Calculated properties

Compound	Space group	System	Method	Remark	Maximum zone-center phonon frequency (no LO-TO splitting) [cm^-1]
monoclinic K2HgSiSSe3	No. 8	-	r2SCAN meta-GGA	without LO-TO splitting	497
orthorhombic VCr3B2	No. 42	+1.6% uniaxial strain along [001]	r2SCAN meta-GGA	without LO-TO splitting	687
orthorhombic TiIrRhPt	No. 47	-	PET-OMAD-S (machine-learned potential)	without LO-TO splitting	216
Ta2WN3	P-62c	on the lattice of Ta2NbN3	GGA-PBEsol	without LO-TO splitting	662
orthorhombic ThTeF2	No. 59	-	r2SCAN meta-GGA	without LO-TO splitting	385
monoclinic ordered Pb2BeS1.5Se1.5	No. 12	-	MACE-MPA-0 (machine-learned potential)	without LO-TO splitting	531
orthorhombic V5Pt	No. 65	-	HISS	without LO-TO splitting	369
Pt2CoAl3	P4/mmm	-1.5% uniaxial strain along [110]	HISS	without LO-TO splitting	409